{"formula": "hydroxylated m-HfO₂(001) slab with 7.6 bridge-bonded OH per nm² of surface", "case": "F atom (in C4HF6; bonded to C, and to Hf of the surface) of reacted hexafluorobutadiene (turned into C4HF6 (with H from the slab, on Hf and O)), areal coverage of 0.95 per square nanometer", "xc": "r²SCAN ΔSCF on r²SCAN+rVV10 geometries", "remark": "its lab check passed, but had no case like this; other products may be lower", "binding energy Eb of the fluorine 1s level with respect to the vacuum level of the surface without adsorbates (calibrated to one measured line) [eV]": 692.05}